Computed values

Within PET-OMAD-S (machine-learned potential), CuPt-type InGaAs2 is found to have a volume of 25.5 Å³/atom.

Within PBE+D3(BJ), Ti2N2ClBr (Pmm2, No. 25) is found to have a volume of 17.3 Å³/atom.